compound; space group; system; functional; remark; E_surf [J m⁻²]
Li2Ti3Pd2CuIn3(103) surface; No. 119; -; r²SCAN; -; 1.5
LiNb3O8 (lithium triniobate); No. 14; (101) face; r²SCAN; -; 0.9
TiRuGe(20-21) surface; No. 189; -; r²SCAN; -; 1.8
LiGa2Al; P4/mmm; (110) surface; r²SCAN; -; 0.8
Ca2HfSnN4(31-1) surface; No. 12; -; r2SCAN+rVV10; -; 1.2
AgBiTi2O6; R3; (10-11) surface; r²SCAN; -; 0.8
Bi2O2ICl2(100) surface; No. 2; -; r2SCAN+rVV10; -; 0.5
PtSn3Se4S4(01-14) surface; No. 164; -; r2SCAN+rVV10; -; 0.6
TaMo3(111) surface; No. 129; -; r²SCAN; -; 3.2
Zn3CoS4(110) surface; No. 215; -; r²SCAN; -; 0.7
Ga2(CN2)3(01-12) surface; No. 167; -; r²SCAN; -; 0.4
SrGa2As2; P63/mmc; (21-30) surface; r²SCAN; -; 0.8
BaPbLa2Ga2O8(-111) surface; No. 2; -; r²SCAN; perhaps lowered by a distortion; 0.8
BaAuTiTaO6; F-43m; (110) surface; r²SCAN; -; 0.7
ZnIn22SnO32; P-42m; (211) surface; r2SCAN+rVV10; perhaps lowered by a distortion; 0.8
DyNiSb2; P4/nmm; (101) surface, no spin; r²SCAN; -; 0.8